DFT results

Compound & Space group & System & Theory & Remark & Result & experiment \\
\hline
Dy2O3 & P-3m1 & - & r2SCAN & - & formation energy -3.87 eV/atom & Dy2O3 (C-type, Ia-3): formation enthalpy = -1863 kJ/mol (298.15 K) \\
LaNdO$_{2}$Te & I4mm & - & HSE06 & 4f moments left out & net spin moment 0.00 Bohr magnetons per atom & - \\
Ag$_{4}$Sn$_{3}$ & R-3m & - & PBEsol & - & G-modulus 20 GPa; Young's modulus E 56 GPa & - \\
Lu3Au3Bi2Sb2 & I213 & temperature: 600, bands: hse06, carriers: holes, doping: 19 & strained cells' stresses (r2SCAN+rVV10) & - & longitudinal modulus M passed to AMSET 144 GPa & - \\
Zr$_{2}$CN(10-10) slab & P6$_{3}$/mmc & - & r2SCAN & - & work function 3.18 eV & - \\
InGa$_{4}$AlN$_{6}$ & Pmm2 & - & HSE06 & - & computed bandgap 2.42 eV & - \\
KFe3Ti3NbO12 & R3 & - & r2SCAN+U & - & wavenumber of the lowest optical phonon at the Γ point 64 cm⁻¹ & - \\
beta-GaN & - & - & Boltzmann equation in r2SCAN & - & off-diagonal share of the lattice thermal conductivity at 300 K from r2SCAN Boltzmann transport 1.00 %; highest-to-lowest directional ratio of lattice thermal conductivity κ$_{l}$ at 300 K obtained by solving the BTE with r2SCAN force constants 1.00; lowest directional κ$_{L}$ at 300 K (r2SCAN, phonon BTE) 224.11 W/(m·K); mean relative phonon linewidth at 300 K (BTE, r2SCAN) 0.20 %; mean phonon thermal conductivity at 300 K calculated with the r2SCAN functional 224.0 W/(m·K) & GaN (wurtzite, P63mc): thermal conductivity = 2.25 W/(cm K) (300 K) \\
LiCd$_{3}$ & Pm-3m & - & r2SCAN, from the optical spectrum & - & intraband plasma energy ħω_p 8.47 eV & - \\
TiVRe2 & Fm-3m & - & PBEsol & - & crystal density 13.90 g cm⁻³; E$_{hull}$ (compound itself excluded from the hull) 5 meV/atom; DOS at E$_{F}$ 0.52 per eV per atom & - \\
Ti$_{2}$PoO$_{6}$(100) slab & C2/c & - & r2SCAN & - & specific surface energy 0.87 J m-2 & - \\
Ta$_{7}$B$_{8}$S$_{8}$ & P3m1 & - & r2SCAN & - & formation energy -0.84 eV/atom & - \\
Rb$_{2}$MnZr$_{3}$O$_{2}$F$_{12}$ & Imm2 & - & r2SCAN+U+rVV10 & the magnetic order is undecided & largest local moment 4.23 μ_B; net magnetization 0.00 T; energy gain of the FM state over the most stable alternative spin configuration 0.0 meV per magnetic atom & - \\
Ba$_{4}$YBi$_{2}$NbO$_{12}$ & P2/m & - & r2SCAN & - & formation energy -2.68 eV/atom & - \\
Mg$_{3}$TiVN$_{5}$ & P2$_{1}$ & - & r2SCAN & - & formation energy -1.29 eV/atom & - \\
K8Ba4Y4Se11SI3Br & P21/m & gap: HSE06, wavelength: 193, period: 100, width: 30, height: 150 & Meep, on r2SCAN with the gap of HSE06 & a lower bound & WGP ER (λ = 193 nm) 64.4 dB & - \\
Zn$_{10}$Si$_{9}$As$_{12}$P$_{4}$Te$_{4}$ & I-4 & - & r2SCANh & - & computed min. direct gap 1.64 eV; computed band gap with SOC 1.50 eV; crystal density 4.69 g cm⁻³; E$_{hull}$ (compound itself excluded from the hull) 35 meV/atom & - \\
Li$_{2}$AgSb & F-43m & - & r2SCAN & - & G-modulus 24 GPa; Young's modulus E 63 GPa & - \\
Ba$_{2}$MgNbO$_{6}$(210) slab & Fm-3m & - & r2SCAN & - & specific surface energy 0.93 J m-2 & - \\
Ta$_{12}$C$_{7}$N & P1 & - & HSE06, intrinsic part, bands filled at 300 K & - & HSE06 SHC -871 ħ/e S/cm; unconventional spin Hall conductivity (HSE06, spin polarisation along the spin flow) 468 ħ/e S/cm & - \\
YIrGe & Pnma & - & r2SCAN & - & formation energy -1.02 eV/atom & - \\
CsNaFe$_{4}$As$_{4}$ & P4/mmm & - & r2SCAN & - & largest local moment 2.84 μ_B; net magnetization 0.00 T; spin polarization ratio at the Fermi energy (absolute value) 0.00 %; energy gain of the FM state over the most stable alternative spin configuration -199 meV per magnetic atom & - \\
Dy$_{2}$Ni$_{2}$Sb & P4/mbm & - & r2SCAN & - & formation energy -0.68 eV/atom & - \\
Be$_{2}$Al$_{8}$SiO$_{16}$ & R3m & - & r2SCAN & - & net spin moment 0.00 Bohr magnetons per atom & - \\
BaGeP$_{2}$ & I-42d & - & HSE06+D3 & - & formation energy -0.72 eV/atom & - \\
BeB$_{2}$O$_{4}$ & Pc & - & r2SCAN & - & crystal density 3.20 g cm⁻³; E$_{hull}$ (compound itself excluded from the hull) 37 meV/atom; atomisation energy per atom 6.60 eV/atom & - \\
ScMg$_{11}$ & P-62m & no spin & r2SCAN & - & crystal density 1.90 g cm⁻³; atomisation energy per atom 1.90 eV/atom; DOS at E$_{F}$ 0.471 per eV per atom & - \\
NaBO$_{2}$ & R-3m & - & HSE06 & - & computed min. direct gap 6.15 eV & - \\
La4SbO4Cl & Cmmm & gap: HSE06, wavelength: 193, period: 100, width: 30, height: 150 & Meep, on r2SCAN with the gap of HSE06 & - & WGP ER (λ = 193 nm) 37.2 dB; pass-axis transmittance of the wire grid at 193 nm 24 % & - \\
Sn$_{2}$SbTe$_{3}$(01-12) slab & P-3m1 & - & r2SCAN & - & work function 4.34 eV & - \\
Zn$_{3}$BeSe$_{4}$ & P-43m & temperature: 100 & r2SCAN & - & κ$_{L}$,c(100 K) from DFT (r2SCAN) + phonon BTE 61.48 W/(m·K) & - \\
AgPdAuO$_{4}$ & Pmc2$_{1}$ & - & HSE06 & - & computed min. direct gap 0.96 eV & - \\